At the DD-r2SCAN level, the C_N–Hf_Al complex in aluminum nitride (global-minimum configuration found for each charge state) (remark: not checked against measurements) shows a lowest eigenvalue of the elastic dipole tensor in charge state -1, with the Fermi level at the VBM (positive for lattice expansion) of 8.5 eV, an intermediate principal value of the elastic dipole tensor (positive = expansive) for charge state -1, Fermi level at the VBM of 24.0 eV and a maximum eigenvalue of the elastic dipole tensor Pij for q = -1 and EF = E_VBM (positive = expansive) of 25.2 eV.

At the r2SCAN level, the Be_Ga–Si_Ga complex in gallium(III) nitride (charge 0, Cs symmetry, local vibrational mode: the 7th highest of 9, shared by the defect's Si and Be, in a phonon gap) (remark: its lab check passed, but had no case like this) shows a change in harmonic wavenumber when the defect's silicon-28 atom is replaced by silicon-30 of -3.8 cm^-1.

According to transition-state theory with Eckart tunneling on ωB97M-V//ωB97X-D3(BJ), the gas-phase oxygen transfer Rh(MeCp) + N2O → RhO(MeCp) + N2 (remark: this method missed its lab check on rates; needs a change of spin, so may be far slower; overstated, as the saddle lies below the reactants; a far lower saddle may exist) has a log10 of the per-collision reaction efficiency for the triplet channel at 100 °C in the high-pressure limit of -0.1, a log10 of the per-collision reaction efficiency for the triplet channel at 200 °C in the high-pressure limit of -0.6, a log10 of the per-collision reaction efficiency for the triplet channel at 300 °C in the high-pressure limit of -1.2 and a log10 of the per-collision reaction efficiency for the triplet channel at 400 °C in the high-pressure limit of -1.7.

According to HSE06 (partly with r2SCAN force constants) + T-matrix and Boltzmann transport, interstitial Ta in zinc-blende GaAs (F-43m) (charge +2, 3 unpaired electrons, no free-carrier scattering, 1e20 defects/cm³) (remark: the same calculation in r2SCAN missed its lab check on dopants that give free carriers; the defect's scattering is probably a little low; leaves out scattering by the defect's spin or reorientation) has a phonon thermal conductivity at 300 K including only the defect's force-constant perturbation and not its mass of 28.7 W/(m K).

At the RPBE//rev-vdW-DF2 level, the reaction SiHCl3* → SiHCl2* + Cl* on Si-terminated tetragonal WSi2(112) precovered with 6.4 Br per nm² (1.24 nm² cell) (remark: the layer has a lower arrangement that the search missed; the barrier may be too high, as the path starts above the reactants' lowest state; the surface itself rearranges; the layer rearranges into a higher form than its reference, and a lower one may exist) shows a transition-state level on the energy profile, with the gas-phase reactant as zero of 3.52 eV and a coverage-induced shift of the transition-state energy from its clean-surface value, both relative to the gas phase of 2.62 eV.

According to transition-state theory with Eckart tunneling on PBE0-D3(BJ)//ωB97X-D3(BJ), the gas-phase proton-transfer reaction Hf(NH₂)I₃ + NH₃ → Hf(NH₂)₂I₂ + HI (remark: the same calculation in ωB97M-V missed its lab check on rates) has a log10 rate constant (cm3 molecule-1 s-1, 100 °C, high-P limit) of -23.2, a log10 rate constant (cm3 molecule-1 s-1, 200 °C, high-P limit) of -21.3, a log10 rate constant (cm3 molecule-1 s-1, 300 °C, high-P limit) of -20.0 and a log10 rate constant (cm3 molecule-1 s-1, 400 °C, high-P limit) of -19.1.

At the r2SCAN level, a Ga atom (with a share of the trapped electrons; neighbours O at 1.96, 2.00 and 2.15 Å; nearest metal In at 2.96 Å; 3.25 Å from the defect) at an O vacancy holding one H (charge -1; as H on metal; the missing O was bonded to 3 Ga; nearest metals Ga at 2.0 Å, Ga at 2.2 Å, Ga at 2.2 Å, Ga at 3.4 Å and In at 3.5 Å) in amorphous indium-gallium oxide (1:5 In:Ga) (remark: a learned potential made the glass; it may ionize in a larger cell; metals trap two of the electrons, and in HSE06 such forms are almost never as stable as charge +1) shows a change in s-orbital occupation in the atomic sphere relative to the same atom in the defect-free structure of 0.28.

According to RPBE//rev-vdW-DF2, the surface reaction HCOOH* → HCOO* + H* over Ru(101̄5) at a chd coverage of 1.2 per nm² (1.69 nm² cell, chd: 1,3-cyclohexadiene) has an activation barrier relative to the adsorbed reactant of 0.14 eV and a reverse activation energy relative to the separately adsorbed products of 1.48 eV.

According to r2SCAN+rVV10, the band of the symmetric C-H stretch of CH3 bonded to C (6 modes per cell) at the reacting site after the step O-H* + Hf(OiPr)4 → O-Hf(OiPr)3* + iPrOH on (101) surface of α-cristobalite SiO₂ with 4.9 Q³ silanols/nm² (lateral cell size 1.6 nm²) (remark: the product may have lower forms) has an average interatomic distance in the bonds that stretch of 1.094 angstrom and a Cartesian force constant of the bonded pair projected onto the bond axis of 29.7 eV/Å².

According to r2SCAN+rVV10, the reaction Ga-O + HF → Ga-F + H-O of one molecule with one Ga-O bond in a-Ga₂O₃ (after reaction at a single typical 1.84 Å bond, target Ga originally 5-fold coordinated by O, leaving O 3-fold by Ga at 99° and 129° to the bond) (remark: a learned potential made the glass; other bonds change too; the attacked bond doesn't fully break) has a Ga–O distance (attacked atom to leaving atom) of 2.02 angstrom, a separation between the Ga under attack and the incoming molecule's F of 1.95 angstrom, a F–H distance (F from the molecule, H the transferred atom) of 3.20 angstrom and a leaving O–transferred H separation of 0.98 angstrom.

At the HSE06 level, H interstitial (H_i) near the interface, o-Hf₀.₅Zr₀.₅O₂(100) on a-Al₂O₃ (0.9 Å into the orthorhombic Hf0.5Zr0.5O2 from interface 2, bonded to 1 O at charge +1, bonded to 1 Al + 1 Hf + 1 Zr at charge -1) (remark: one site in one model; this method missed its lab check) shows an ε(+1/-1) − E_VBM (orthorhombic Hf₀.₅Zr₀.₅O₂) of 3.73 eV, a trap depth ε(+1/-1) below the o-Hf₀.₅Zr₀.₅O₂ CBM of 1.83 eV, a (+1/-1) charge transition level above the VBM of amorphous Al₂O₃ of 3.24 eV and an EC − Et (+1/-1, a-Al₂O₃) of 2.20 eV.

According to LAK on r2SCAN geometries, a Zn atom (bonded to 4 O at 1.87 to 2.07 Å) in a-InGaZnO (In:Ga:Zn = 2:1:1) (melt-quench model no. 8, without defects) (remark: such values missed their lab check; a learned potential made the glass) has a ⁶⁷Zn NQCC (C_Q) of -30.4 MHz.

According to r2SCAN, an O atom (bonded to 2 Ga and 1 Zn; 3.87 Å from the defect) at interstitial H (charge +1; as a hydroxyl; nearest metals Zn at 2.4 Å, Ga at 2.4 Å, Ga at 2.5 Å, Zn at 2.6 Å and Ga at 2.7 Å) in amorphous gallium-zinc oxide (2:1 Ga:Zn) (remark: not checked against measurements; a learned potential made the glass; without the cell's charged background, about 0.2 eV higher per unit of positive charge; with the core hole its sign may differ) has an O 1s BE shift (initial state only) vs. mean O BE of the defect-free film of -0.05 eV and an O 1s binding energy shift without final-state effects, relative to the same atom in the absence of the defect of 0.17 eV.

According to HSE06, B on Si's site next to Mg on Si's site in 4H-SiC (P63mc) (4H polytype, charge +1, spin 1, on the quasi-cubic site of Si and the quasi-cubic site of Si, about C1 symmetry, nucleus: Si with 4 C at 1.87 to 1.90 Å, 1.87 Å from the atom with the most spin) (remark: the isotropic part lacks core polarization) has a ²⁹Si isotropic hyperfine coupling constant of 11.2 MHz and an axial spin-dipolar term b of the ²⁹Si A-tensor (A∥ = a_iso + 2b) of -0.69 MHz.

According to DD-RSH-CAM, a Fe_Nb center in zeta-niobia (remark: this charge state isn't settled) has a closest iron–oxygen distance, charge state +7 of 1.80 angstrom, an off-center displacement of Fe (charge state +7) of 1.39 angstrom, a closest iron–oxygen distance, charge state +5 of 1.81 angstrom, an off-center displacement of Fe (charge state +5) of 1.09 angstrom, a closest iron–oxygen distance, charge state -1 of 1.95 angstrom and an off-center displacement of Fe (charge state -1) of 0.19 angstrom.

At the PBEsol on rescaled r2SCAN geometries level, a free-standing 1.84 nm thick (001) film of PdSi (Pnma) (24 atomic layers, both faces Si-terminated and cut 0.73 Å above the next Pd layer, 300 K, current along [010]) (remark: not checked against measurements) shows a ballistic conductance per unit width for a Fermi level shift of -0.2 eV of 12.1 G₀/nm, a ballistic conductance per unit width for a Fermi level shift of -0.1 eV of 11.5 G₀/nm, a ballistic conductance per unit width for a Fermi level shift of +0.1 eV of 11.0 G₀/nm and a ballistic conductance per unit width for a Fermi level shift of +0.2 eV of 11.1 G₀/nm.

According to rev-vdW-DF2, the reaction AlH(Me-amd)* → AlH* + Me-amd* on Al/Cu-terminated η2-CuAl(001) (axes b < c < a) (Me-amd: N,N'-dimethylacetamidinate) (remark: this method missed its lab check) has an activation barrier relative to the adsorbed reactant of 0.80 eV.

At the PBEsol ΔSCF on r2SCAN+rVV10 geometries level, an O atom (bonded to Ru; one of 2 alike) of intact adsorbed RuO4 on hydroxylated m-HfO₂(1̄11) with 2.3 terminal OH, 2.3 bridging OH and 2.3 H₂O per nm² (surface coverage 0.76 nm⁻²) (remark: not checked against measurements; a bond of the surface opens; less sure, as electrons probably drifted into a level that the hole pulls down) shows an O 1s BE shift (reference: O attached to Ru in RuO₄ vapor) of -3.39 eV.

At the RPBE on rescaled r2SCAN geometries level, interstitial sulfur diffusion in zirconium mononitride (Fm3̄m) (stable configuration: substitutional S on the N sublattice plus the ejected N atom) (remark: not checked against measurements; the lowest interstitial has a host atom off its site, which may take a high barrier to reach; in the undisturbed crystal it would dissolve less, bind to vacancies much more strongly and perhaps move faster; the small cell strains the interstitial, raising its energy; the small cell strains the saddle, raising its energy; a lower path may have been missed) shows a migration energy for three-dimensional diffusion excluding zero-point energy of 3.05 eV and a 3D diffusion barrier with r2SCAN zero-point correction of 3.04 eV.

According to r2SCAN+rVV10//rev-vdW-DF2, SiH3N(CH3)2 adsorbed on Si-terminated C54-TiSi2(111) precovered with 17.6 Ti per nm² (1.36 nm² cell) (remark: the same calculation in rev-vdW-DF2 missed its lab check on clean surfaces; the program warned about an electronic state; an adsorbed state may be short-lived; it may split as it lands) has a surface binding energy of the adsorbate, Eb (negative if bound) of -2.81 eV.

At the HSE06 on r2SCAN geometries level, the O atom (of those within 4 Å) whose 1s level changes most at an O vacancy holding one H (charge -1; with two electrons trapped on metals) in a-InGaZnO (In:Ga:Zn = 3:1:2) (remark: such values missed their lab check; a learned potential made the glass; most sites may ionize in a larger cell; some sites aren't minima in HSE06; some sites include a lasting rearrangement of the glass; most sites are probably less stable than at charge +1) shows a mean absolute ¹⁷O NQCC (C_Q) of 22 oxygen sites of 3.69 MHz, a minimum magnitude of the ¹⁷O quadrupolar coupling constant C_Q over 22 sites of 1.42 MHz, a largest absolute ¹⁷O quadrupole coupling constant C_Q among 22 sites of 5.74 MHz, a 1σ variation over 22 sites in the unsigned ¹⁷O NMR quadrupolar coupling C_Q of 1.35 MHz, a mean abs(C_Q) of ¹⁷O bonded to 2 In and 1 Ga (4 sites) of 4.62 MHz and an average absolute quadrupolar coupling constant C_Q of O-17, 3 sites bonded to 2 In, 1 Ga and 1 Zn of 2.07 MHz.

At the HISS level, C substituting for O near the a-Al₂O₃/a-InGa₃Zn₂O₈ interface (at a depth of 1.8 Å in amorphous InGa₃Zn₂O₈ from interface 1) (remark: one site in one model; a metastable level in HSE06; the glass itself may hold the carrier; includes a wider rearrangement of the stack; an unsure charge correction; the same calculation in HSE06 missed its lab check) shows a (+4/+2) charge transition level above the VBM of amorphous InGa₃Zn₂O₈ of 3.52 eV.

At the transition-state theory on HSE06-D3(BJ)//r2SCAN+rVV10 level, the reaction PH2* → PH* + H* (decomposition of an adsorbed fragment; the group's H moves to a surface Al atom that is two bonds from its site, and its P atom bonds to a surface As atom that is three or more bonds from its site) at two bonded surface atoms (Al-PH2 and As-H) on otherwise clean AlAs(110) (1.36 nm² cell) (remark: r2SCAN+rVV10 missed its lab check on barriers; a lower path may exist) shows a log₁₀ k at 400 °C (barrier crossing, k in s⁻¹) of 0.2, a log₁₀ k at 550 °C (barrier crossing, k in s⁻¹) of 2.3 and a log₁₀ k at 700 °C (barrier crossing, k in s⁻¹) of 3.8.

According to r2SCAN, a Zn atom (bonded to 4 O; 3.09 Å from the defect) at an O vacancy (charge 0; the missing O was bonded to 1 In and 2 Ga; nearest metals Ga at 1.6 Å, Ga at 1.6 Å, In at 2.9 Å, Ga at 3.1 Å and Zn at 3.1 Å) in a-InGaZnO (In:Ga:Zn = 1:2:1) (remark: such values missed their lab check; a learned potential made the glass) has a ⁶⁷Zn NQCC (C_Q) of -29.0 MHz and an asymmetry parameter η of the electric field gradient tensor of 0.66.

According to r2SCAN on HSE06 geometries, a Ca_Zr center in baddeleyite (zirconium oxide) (charge -1, spin 1/2, about C1 symmetry, nucleus: O with 3 Zr at 2.04 to 2.18 Å, 2.75 Å from the atom with the most spin) (remark: this charge is never the stable one; in a test radical the isotropic part was over 25% off the all-electron value) has an a_iso(¹⁷O) of -12.7 MHz and an axial component of the ¹⁷O hyperfine tensor, (A∥ − A_iso)/2 of -11.9 MHz.

At the HSE06 level, an O vacancy with added NH near the interface of SiO2 on the polar faces of 4H-SiC (0.7 Å into the amorphous SiO₂ from interface 2, the C face (0001̄) of 4H-SiC against SiO₂) (remark: one site in one model; shallow levels aren't counted) shows a favoured charge state with the Fermi energy at the 4H-SiC VBM of 1 e and a thermodynamically stable charge state with the Fermi level at the 4H-SiC CBM of 0.00 e.

At the LAK on r2SCAN geometries level, GaAlAs₂:C (P-4m2, [C] = 6.8×10²⁰ cm⁻³, 6.25% of Al sites) (long-range-ordered alloy, regularly spaced neutral dopants, constrained to the pristine r2SCAN cell, no SO coupling) (remark: not checked against measurements) shows a calculated Eg(doped) − Eg(undoped), taken between host-like band edges of -0.068 eV.

At the r2SCAN-D4/SMD//B3LYP-D4 level, the aqueous oxidation of the Si-Sb bond of SiH2(OH)-SbH2 (a cluster model of antimony-doped silicon) by H2O2 with HF (3 further explicit waters, etchant at 1 mol/L, its parts already together, an alternative to the lowest path found, multistep oxidation) (remark: this method missed its lab check) shows an overall free-energy barrier ΔG‡ (25 °C, largest climb from the reactants or any earlier minimum) of 59.3 kJ mol⁻¹.

At the rev-vdW-DF2 level, an ordered monolayer of the alcohol C4H10O (R-OH → RO* + ½ H2, R = butyl) on bare Ir(111) surface (4.49 × 10¹⁴ molecules/cm², 2 per cell) (remark: not checked against measurements; a thicker slab probably binds a little more strongly) shows an energy change per molecule on reaction of the gas with the uncoated surface (negative if energy is released) of -0.29 eV and a reaction energy per unit area relative to the uncoated surface and gas-phase molecules (negative = favorable) of -1.3 eV/nm².

At the HSE06 ΔSCF on r2SCAN+rVV10 geometries level, a C atom (bonded to N and 2 C; C-N 1.36 Å, C-C 1.40 to 1.41 Å) of intact adsorbed benzotriazole on pristine (101) facet of anatase TiO₂ (surface coverage 0.86 nm⁻²) (remark: not checked against measurements) shows a core-level C 1s binding-energy shift (relative to C bonded to N and 2 C in gaseous benzotriazole, 1.38, 1.40 and 1.41 Å from its heavy neighbours) of -0.09 eV.

At the LDA level, cerium-doped Hf₀.₅Zr₀.₅O₂ in the polar Pca2_1 phase, Ce on 12.5% of cation sites (coherent with the (001) plane of the polar phase at -2% biaxial strain, in its own most stable orientation, one SQS supercell (Hf₁₄Zr₁₄Ce₄O₆₄)) (remark: not checked against measurements) shows a calculated band-gap energy (counting any defect levels) of 2.1 eV.

According to TASK on r2SCAN geometries, α-Ga2O3 (R-3c) with Si on 6.25% of the Ga sites (2.6×10²¹ cm⁻³) (periodic array of neutral dopants, at the undoped r2SCAN lattice, no spin-orbit coupling) (remark: not checked against measurements) has a Fermi level position above the CBM of 1.695 eV.